| compound | symmetry | system | theory | remark | result |
|---|---|---|---|---|---|
| α-Al2O3 (0001) (hydroxylated, bridging OH: 15.3 nm⁻²) | - | F atom (bonded to Si; accepting an H bond from O; one of 2 alike) of intact adsorbed SiF2, surface coverage 0.73 nm⁻² | r²SCAN ΔSCF on r²SCAN+rVV10 geometries | not checked against measurements | F 1s core-level shift (CLS) from the line of F bound to Si in gas-phase SiF2 -3.25 eV; F 1s binding-energy shift excluding final-state relaxation, relative to F bound to Si in gaseous SiF2 -1.95 eV; F 1s core-level shift minus its initial-state part, relative to F bonded to Si in gas-phase SiF2 -1.30 eV |
| alpha-quartz SiO2 | - | P-F pair (PSi–FO), charge 0, atom: F with 1 Si at 1.58 Å, part of the defect | PBEsol ΔSCF on r²SCAN geometries | such values missed their lab check, which had only other elements | ΔEB(F 1s) relative to F_O (q = +1) -4.00 eV |
| bare Co(0001) | - | F atom (bonded to 3 Co of the surface; one of 2 alike) of reacted XeF2 (split into Xe (with no bond to the surface) and 2 × F (on Co)), coverage 1.19 per nm² | r²SCAN ΔSCF on r²SCAN+rVV10 geometries | not checked against measurements; other products may be lower | F 1s core-level shift (CLS) from F bound to Xe in gas-phase XeF2 after conversion to the vacuum scale by adding the adsorbate-free surface's work function -2.55 eV; ΔBE_initial(F 1s) vs. F bonded to Xe in XeF2(g), with Φ of the adsorbate-free surface added 0.31 eV; final-state component ΔE_final of the F 1s shift from F bonded to Xe in XeF2 gas, after addition of the work function of the surface without adsorbate -2.86 eV |
| pristine Rh(111) | - | F atom (bonded to W; one of 3 alike) of intact adsorbed WF6, surface coverage 1.01 nm⁻² | r²SCAN ΔSCF on r²SCAN+rVV10 geometries | not checked against measurements | F 1s core-level shift (CLS) from F bound to W in gas-phase WF6 after conversion to the vacuum scale by adding the adsorbate-free surface's work function -4.62 eV; ΔBE_initial(F 1s) vs. F bonded to W in WF6(g), with Φ of the adsorbate-free surface added -2.00 eV; final-state component ΔE_final of the F 1s shift from F bonded to W in WF6 gas, after addition of the work function of the surface without adsorbate -2.62 eV |
| amorphous HfO2 with 6.7 OH per nm² | - | F atom (bonded to Xe; accepting an H bond from O) of intact adsorbed XeF2, coverage 0.84 per nm² | HSE06 ΔSCF on r²SCAN+rVV10 geometries | not checked against measurements; one small patch, and a learned potential made the glass; at best metastable, as a reacted form is lower; less sure, as electrons probably drifted into a level that the hole pulls down | F 1s core-level shift (CLS) from the line of F bound to Xe in gas-phase XeF2 -1.08 eV |
| Ru(0001), with a quarter layer of O in hcp hollows (2×2) | - | F atom (bonded to Mo; one of 3 alike) of intact adsorbed MoF6, coverage 0.99 per nm² | RPBE ΔSCF on r²SCAN+rVV10 geometries | not checked against measurements; partly dissociated, with a bond stretched by over 18% | F 1s core-level shift (CLS) from F bound to Mo in gas-phase MoF6 after conversion to the vacuum scale by adding the adsorbate-free surface's work function -4.59 eV |
| pristine Mo(110) | - | F atom (bonded to C; F-C 1.34 Å; one of 3 alike) of intact adsorbed hexafluoroacetylacetone (enol), surface coverage 0.89 nm⁻² | r²SCAN ΔSCF on r²SCAN+rVV10 geometries | not checked against measurements | core-level F 1s binding-energy shift (relative to F bonded to C in gaseous Hhfac, 1.35 Å from its heavy neighbour, after adding the adsorbate-free surface's work function) -2.09 eV; initial-state part of the F 1s shift (relative to F bonded to C in gaseous Hhfac, 1.35 Å from its heavy neighbour, after adding the adsorbate-free surface's work function) -0.22 eV; final-state (screening) part of the F 1s shift (relative to F bonded to C in gaseous Hhfac, 1.35 Å from its heavy neighbour, after adding the adsorbate-free surface's work function) -1.87 eV |
| Si(100)-(2×1):H,OH with one of each on every dimer and all OH along the same edge of the row | - | F atom (in C5H2F6O2; bonded to C; one of 6 alike) of reacted hexafluoroacetylacetone (enol) (inserted into a surface Si-Si bond), surface coverage 0.85 nm⁻² | PBEsol ΔSCF on r²SCAN+rVV10 geometries | not checked against measurements; other products may be lower | F 1s XPS chemical shift from F in the 1.34 Å F–C bond of gas-phase hexafluoroacetylacetone (Hhfac) -2.31 eV |
| OH-terminated amorphous InGaZnO4 (6.9 OH nm⁻²) | - | F atom (bonded to Ga and Zn of the surface) of reacted F2 (split into F (on Ga and Zn) and F (on Ga)), surface coverage 0.86 nm⁻² | r²SCAN ΔSCF on r²SCAN+rVV10 geometries | not checked against measurements; one small patch, and a learned potential made the glass; the surface is metastable, as it has a lower form; other products may be lower | F 1s XPS chemical shift referenced to the F-bonded F atom of gas-phase F2 -8.09 eV; fluorine 1s binding energy shift excluding final-state relaxation (measured from F bonded to one neighbouring F in F2 vapour) -5.09 eV; F 1s final-state shift with respect to F bound to F in gas-phase F2 -3.00 eV |
| 4H-SiC(0001):OH (all top Si atoms singly terminated) | - | F atom (bonded to Hf) of intact adsorbed HfF4, surface coverage 1.02 nm⁻² | r²SCAN ΔSCF on r²SCAN+rVV10 geometries | not checked against measurements; an idealized termination | F 1s core-level shift (CLS) from the line of F bound to Hf in gas-phase HfF4 -3.89 eV; F 1s binding-energy shift excluding final-state relaxation, relative to F bound to Hf in gaseous HfF4 -2.60 eV; F 1s core-level shift minus its initial-state part, relative to F bonded to Hf in gas-phase HfF4 -1.29 eV |
| ZrO2(-111) (monoclinic, hydroxylated, bridging OH at 4.5 nm⁻²) | - | F atom (in C5HF6O2; bonded to C; one of 6 alike) of reacted hexafluoroacetylacetone (enol) (split into C5HF6O2 (on Zr) and H (on O)), surface coverage 0.75 nm⁻² | HSE06 ΔSCF on r²SCAN+rVV10 geometries | not checked against measurements; other products may be lower | F 1s XPS chemical shift from F in the 1.34 Å F–C bond of gas-phase hexafluoroacetylacetone (Hhfac) -1.16 eV |
| clean RuAl(110) slab | - | F atom (bonded to C; one of 6 alike) of intact adsorbed hexafluoroacetylacetone (enol), surface coverage 1.00 nm⁻² | r²SCAN ΔSCF on r²SCAN+rVV10 geometries | not checked against measurements | core-level F 1s binding-energy shift (relative to F bonded to C in gaseous Hhfac, 1.32 Å from its heavy neighbour, after adding the adsorbate-free surface's work function) -2.20 eV; initial-state part of the F 1s shift (relative to F bonded to C in gaseous Hhfac, 1.32 Å from its heavy neighbour, after adding the adsorbate-free surface's work function) -0.26 eV; final-state (screening) part of the F 1s shift (relative to F bonded to C in gaseous Hhfac, 1.32 Å from its heavy neighbour, after adding the adsorbate-free surface's work function) -1.94 eV |
| Si0.5Ge0.5(100)-(2×1), with one H on each dimer atom | - | F atom (in F2Si; bonded to Si; one of 2 alike) of reacted SiF2 (inserted into a surface Ge-Si bond), coverage 0.82 per nm² | PBEsol ΔSCF on r²SCAN+rVV10 geometries | not checked against measurements; one random arrangement of the alloy; other products may be lower | F 1s core-level shift (CLS) from the line of F bound to Si in gas-phase SiF2 -2.54 eV |
| clean (001) face of TiSi2 in the C54 structure | - | F atom (bonded to Ti of the surface; one of 2 alike) of reacted F2 (split into 2 × F (on Ti)), surface coverage 0.64 nm⁻² | PBEsol ΔSCF on r²SCAN+rVV10 geometries | not checked against measurements; the thin slab distorts; the surface is metastable, as it has a lower form; other products may be lower | ΔEB(F 1s) vs. F bonded to F in F2(g), Φ of the adsorbate-free surface added -9.15 eV |
| a-Si3N4 with 4.3 NH2 sites and 4.3 NH sites per nm² of surface | - | F atom (bonded to W, and to Si of the surface) of intact adsorbed WF6, surface coverage 0.86 nm⁻² | r²SCAN ΔSCF on r²SCAN+rVV10 geometries | not checked against measurements; one small patch, and a learned potential made the glass; the surface is metastable, as it has a lower form; partly dissociated, with a bond stretched by over 18% | F 1s core-level shift (CLS) from the line of F bound to W in gas-phase WF6 -4.14 eV; F 1s binding-energy shift excluding final-state relaxation, relative to F bound to W in gaseous WF6 -2.86 eV; F 1s core-level shift minus its initial-state part, relative to F bonded to W in gas-phase WF6 -1.28 eV |
| bare NiSi (010) substrate (Pnma axes, b < a, c) | - | F atom (in C4F6, which has no bond to the surface; bonded to C; F-C 1.30 Å; one of 2 alike) of reacted octafluorocyclobutane (split into C4F6 (with no bond to the surface) and 2 × F (on Si)), surface coverage 0.89 nm⁻² | r²SCAN ΔSCF on r²SCAN+rVV10 geometries | not checked against measurements; the thin slab distorts; the surface is metastable, as it has a lower form; other products may be lower; a charge-transfer final state, so the main line may lie higher | F 1s core-level shift (CLS) from F bound to C in gas-phase C4F8 after conversion to the vacuum scale by adding the adsorbate-free surface's work function -1.63 eV; final-state component ΔE_final of the F 1s shift from F bonded to C in C4F8 gas, after addition of the work function of the surface without adsorbate -2.03 eV |
| clean AlN(10-10) slab | - | F atom (bonded to Si; one of 2 alike) of intact adsorbed SiF4, surface coverage 1.08 nm⁻² | r²SCAN ΔSCF on r²SCAN+rVV10 geometries | not checked against measurements; at best metastable, as a reacted form is lower; less sure, as electrons probably drifted into a level that the hole pulls down | F 1s core-level shift (CLS) from the line of F bound to Si in gas-phase SiF4 -0.55 eV; F 1s core-level shift minus its initial-state part, relative to F bonded to Si in gas-phase SiF4 -1.62 eV |
| wurtzite GaN | P63mc | interstitial F, charge +1, atom: F with 1 N at 1.52 Å and 1 Ga at 1.92 Å, part of the defect | r²SCAN ΔSCF | such values missed their lab check, which had only other elements | ΔEB(F 1s) relative to F_N (q = +2) -0.23 eV; F 1s BE shift due to initial-state effects, relative to the F-on-N defect at q = +2 0.04 eV; F 1s XPS shift due to final-state effects (referenced to fluorine substituting for nitrogen in the +2 charge state) -0.27 eV |
| bare NiAl(110) | - | F atom (bonded to W, and to Al of the surface; F-W 2.18 Å, F-surface Al 1.80 Å; one of 2 alike) of intact adsorbed WF6, coverage 1.08 per nm² | RPBE ΔSCF on r²SCAN+rVV10 geometries | not checked against measurements; partly dissociated, with a bond stretched by over 18%; may be in another magnetic state; at best metastable, as a reacted form is lower | F 1s core-level shift (CLS) from F bound to W in gas-phase WF6 after conversion to the vacuum scale by adding the adsorbate-free surface's work function -3.69 eV |
| Ge | - | F-As pair (F_i–As_Ge), at the measured lattice, charge 0, atom: F with 4 Ge at 2.02 to 2.52 Å, part of the defect | PBEsol ΔSCF on r²SCAN geometries | such values missed their lab check, which had only other elements; one k-point can split like atoms by about 0.3 eV | F 1s core-level shift with respect to the fluorine interstitial in the -1 charge state 0.93 eV |
| pristine Ir(111) | - | F atom (bonded to Ir of the surface; one of 2 alike) of reacted NF3 (split into FN (on Ir) and 2 × F (on Ir)), surface coverage 0.98 nm⁻² | PBEsol ΔSCF on r²SCAN+rVV10 geometries | not checked against measurements; other products may be lower | F 1s core-level shift (CLS) from F bound to N in gas-phase NF3 after conversion to the vacuum scale by adding the adsorbate-free surface's work function -7.18 eV |
| bare Cu(111) | - | F atom (bonded to Al, and to Cu of the surface) of intact adsorbed AlMe2F, coverage 1.14 per nm² | RPBE ΔSCF on r²SCAN+rVV10 geometries | not checked against measurements | core-level F 1s binding-energy shift (relative to F bonded to Al in gaseous AlMe2F, after adding the adsorbate-free surface's work function) -2.46 eV |